cubic AlIn7 in Fm-3m, Cd_In defect (next to 12 In), 1/28 substitution
functional: HSE12s
remark: doubtful
density of states within about 0.4 eV of the Fermi level: 0.523 states/eV per atom

tetragonal Ru2LaBaGe2 in P4mm, Ag_Ru defect, 1/8 substitution
functional: PBEsol
density of states within about 0.4 eV of the Fermi level: 0.683 states/eV per atom

orthorhombic AlGa2ScN4 in Cmmm, neutral V_Sc defect, 32-atom supercell, elemental reference states
functional: r2SCAN
formation energy: 9.00 eV

rhombohedral GaIn3ScN5 in R3m
functional: HSE06
calculated band gap: 1.42 eV